With B3LYP, we obtain for Hg₂MgZn₃S₆ in Cm (shear strain of +6.75% between the [001] and [010] directions) a computed energy band gap of 2.04 eV.
Calculations on ScBiS₃ in R3c (under uniaxial strain of -1.6% in the [1-100] direction) with PBEsol yield a computed energy band gap of 1.48 eV.